Simulation summary

With PBEsol, we obtain for the band of the O-H stretch of hydrogen-bonded OH bonded to Si (the 3rd highest in wavenumber of 4 such; one mode per cell) at the reacting site before the step Si-O-H* + HfCl4 → Si-O-HfCl3* + HCl (earlier: SiCl4 binds at O-H and loses Cl as HCl, then H2O replaces the grafted group's Cl with OH, releasing HCl (three times)) on Q³ α-cristobalite SiO₂(101) surface (4.9 SiOH nm⁻²) (1.6 nm² surface cell) (remark: not checked against measurements; rough, from few k-points) an infrared intensity (per cell, summed over both in-plane directions) of 1500 km/mol.